When Ru self-diffusion along the (10-13)[1-210] symmetric tilt grain boundary in hcp Ru is calculated with PBEsol (remark: the same calculation in r2SCAN missed its lab check), the V_Ru formation energy is 2.17 eV and the E_f(Ru_i) is 4.66 eV.